First-principles data

| compound | space group | system | functional | result |
|---|---|---|---|---|
| NbTaScLaO<sub>8</sub> | Cm | 1 + 1 superlattice | DFT-PBEsol | average distance d<sub>avg</sub> from Ta to the 6 nearest atoms 1.990 angstrom; average distance d<sub>avg</sub> from Nb to the 6 nearest atoms 1.988 angstrom |
| NbTaN<sub>2</sub> | Pmm2 | 2 + 2 superlattice | DFT-PBE | average distance d<sub>avg</sub> from Ta to the 6 nearest atoms 2.234 angstrom |
| Nb<sub>3</sub>Ta<sub>3</sub>As<sub>2</sub>P<sub>4</sub> | Imm2 | 1 + 1 superlattice | DFT-PBE | average distance d<sub>avg</sub> from Ta to the 6 nearest atoms 2.573 angstrom |
| TaNbMo2As4 | P-1 | 2 + 2 superlattice | DFT-PBE | average distance d<sub>avg</sub> from Ta to the 6 nearest atoms 2.676 angstrom |
| NbTaSc<sub>2</sub>O<sub>8</sub> | Cmmm | 1 + 1 superlattice | DFT-PBE | average distance d<sub>avg</sub> from Ta to the 6 nearest atoms 2.008 angstrom |